gas-phase reaction Mo(C2Me2)(CO)5 → Mo(C2Me2)(CO)4 + CO, C2Me2: 2-butyne by a collision-limit estimate on ωB97M-V//PBE0-D3(BJ) (remark: not checked against measurements) → log10 of an upper bound on the high-pressure rate constant in s⁻¹ (200 °C) 8.4, log10 of an upper bound on the high-pressure rate constant in s⁻¹ (300 °C) 10.0, log10 of an upper bound on the high-pressure rate constant in s⁻¹ (400 °C) 11.1
cubic intermetallic Al₂Lu in Fd-3m, Al_Lu-V_Lu pair by r2SCAN meta-GGA (remark: this method missed its lab check on diffusion in compounds) → effective formation energy (stoichiometric crystal at 300 °C) 3.71 eV
gas-phase reaction CoCl2(SMe2) → CoCl2 + Me2S by a collision-limit estimate on ωB97M(2)//PBE0-D3(BJ) (remark: not checked against measurements) → log10 of an upper bound on the high-pressure rate constant in s⁻¹ (200 °C) 6.3, log10 of an upper bound on the high-pressure rate constant in s⁻¹ (300 °C) 8.1, log10 of an upper bound on the high-pressure rate constant in s⁻¹ (400 °C) 9.3
4H-SiC(0001), with one H on each top Si atom, etch step (*C)3SiF + HF(g) + H2O(g) → (*C)2SiF2 + *CH + H2O(g) (HF breaking the Si-C back bond, with H2O as the proton's relay), 0.98 nm² cell by rev-vdW-DF2//r2SCAN+rVV10 (remark: not checked against measurements; on the hexagonally stacked one of this polytype's two terraces) → co-adsorption energy of both molecules before reaction (negative if bound) -0.72 eV, reaction energy (from the separated reactants to the separated products) 0.89 eV, reaction energy (from the separated reactants to the adsorbed products, before desorption) 0.72 eV, desorption energy of the gaseous product 0.16 eV
hydroxylated m-ZrO₂(-111) slab carrying 4.5 bridging OH per nm², reaction [C4H10O3P]H* + Hf(NMe2)4 → [C4H10O3P]Hf(NMe2)3* + HNMe2 (Hf(NMe2)4 = tetrakis(dimethylamido)hafnium) at a full inhibitor layer of butylphosphonic acid (bound by BuPO3H2 + OH* → PC4H10O3* + H2O; 4.5 per nm²), less one molecule per cell,, 1.33 nm² supercell, gas pressure 10 Pa by transition-state theory on r2SCAN+rVV10 (remark: not checked against measurements; from a constrained structure, not a true saddle; the reference layer relaxed to a lower form; the top may be a constrained point on the way into the layer; with estimated vibrations) → log10 of the prefactor of the reaction from the adsorbed state in s⁻¹ (250 °C) 7.1, log10 of the rate constant of the reaction from the adsorbed state in s⁻¹ (250 °C) 7.1, log10 of the reaction probability per collision (250 °C) -5.1
reaction acac* → CH3C(O)CHC(CH2)O* + H* on Ni/Si-terminated NiSi(010) (axes b < a < c), acac: acetylacetonate by r2SCAN+rVV10//rev-vdW-DF2 (remark: the same calculation in rev-vdW-DF2 missed its lab check) → activation barrier from the adsorbed reactant 1.16 eV
GaN(0001) with NH₂ on three of every four top Ga atoms and NH₃ on the fourth, with adsorbed BCl₃, molecular adsorption, coverage 0.95 nm⁻² by ωB97M-V//r2SCAN+rVV10 (remark: not checked against measurements; the slab has an unscreened polarization field) → adsorption energy (negative if bound) -0.98 eV
the transition state of the gas-phase protolysis TaI5 + N2H4 → Ta(NH2NH)I4 + HI, singlet path, step 2 of 2 by ωB97X-D3(BJ) → magnitude of the imaginary frequency 228 cm-1, total Hirshfeld charge on the first reactant's atoms -0.21 e
a 4-atom Ir cluster on TiN(111), with a full layer of O in the places of the next N, and H on one O in three, unreacted with the surface by DFT (PBEsol) (remark: the same calculation in r2SCAN+rVV10 missed its lab check; a larger cell may hold a lower, longer shape; rests on an intact structure that is metastable against reacting with the surface; an idealized termination; the flat form isn't level) → energy of the heaped or upright form less the flat-lying form -0.92 eV
underdense amorphous InGaZnO₄ of density 5.24 g/cm³, In atom (with a share of the trapped electrons; neighbours O at 2.06, 2.14 and 2.17 Å; nearest metal In at 2.84 Å; 1.57 Å from the defect) at an O vacancy holding one H (charge -1; as H on metal; the missing O was bonded to 2 In and 1 Zn; nearest metals In at 1.6 Å, In at 1.8 Å, Zn at 2.2 Å, Zn at 2.6 Å and In at 3.4 Å) by LAK ΔSCF on r2SCAN geometries (remark: not checked against measurements; a learned potential made the glass; metals trap two of the electrons, and in HSE06 such forms are almost never as stable as charge +1; without the cell's charged background, about 0.2 eV higher per unit of positive charge) → core-level In 3d binding-energy shift (relative to its element's mean in the defect-free film) -0.48 eV
amorphous SiO_x network with stoichiometry x = 1.75 (represented by Si₄₀O₇₀), reaction Si-O + NH3 → Si-NH2 + H-O of one molecule with one Si-O bond, for one representative 1.61 Å Si–O bond, attacked Si coordinated by 4 O, leaving O by 2 Si, Si–O–Si angle 142° by r2SCAN+rVV10 (remark: barely checked against measurements; the glass is a bond-switching model; probably about 0.2 eV too low, to judge by coupled cluster on molecules) → transition-state energy (relative to the free gas and the empty glass) 1.63 eV
Pb-substituted Pbca HfO₂ (antipolar orthorhombic), Pb/(all cations) = 6.25%, compensating O vacancy site fraction = 3.12%, stress-free, Hf₃₀Pb₂O₆₂ SQS supercell, one configuration by r2SCAN meta-GGA (remark: not checked against measurements) → energy relative to the polar Pca21 phase -15.4 meV per formula unit
an isolated pair of neutral Ga and Pb atoms, lowest electronic state found, spin-unrestricted by scalar-relativistic r2SCAN → expectation value of S² (2.4 Å apart) 3.76
reaction 12/7 Ni2Si(s) + Ni(CH2CHCH2)Cp(g) → 1/7 Ni31Si12(s) + 11/2 C(s) + 5/2 CH4(g) by optB88-vdW//rev-vdW-DF2 (remark: this method missed its lab check, putting depositions too far uphill) → electronic reaction energy -4.69 eV, reaction free energy with each gas at 1 bar (200 °C) -5.43 eV, reaction free energy with each gas at 1 bar (300 °C) -5.57 eV, reaction free energy with each gas at 1 bar (400 °C) -5.70 eV
cubic aluminum phosphide AlP in F-43m, Se substituting for P at an intrinsic stacking fault (ISF) on (111), charge state +1 by r2SCAN (VASP) → Bader charge of Se (on the site nearest the fault plane) -1.6 e, shortest Se-Al distance (on the site nearest the fault plane) 2.520 Å, displacement of Se off its site (on the site nearest the fault plane) 0.00 Å, Bader charge of Se (far from the fault) -1.5 e, shortest Se-Al distance (far from the fault) 2.518 Å, displacement of Se off its site (far from the fault) 0.00 Å
cubic Ta in Im-3m, boron atoms inserted at random interstitial positions, 6.0 for every 100 atomic sites of the perfect crystal by LDA on PBEsol geometries → density of states at the Fermi level 1.1 states/(eV atom)